F diffusion along the Σ17 (530)[001] symmetric tilt grain boundary in bcc Mo was studied in r2SCAN (remark: this method missed its lab check), where its energy of the substitutional F above the most stable state of F there equals 0.03 eV and its energy of the interstitial F above the most stable state of F there equals 0.00 eV.

F diffusion along the coincidence interface of Ir(111) with N-terminated TiN(111) (matched at 16:13 surface cells, rotated by 13.9°, TiN strained by 0.8% and 0.8%) was studied in PBEsol (remark: the same calculation in r2SCAN missed its lab check; an idealized interface), where its energy of the substitutional F above the most stable state of F there equals 0.16 eV and its energy of the interstitial F above the most stable state of F there equals 0.00 eV.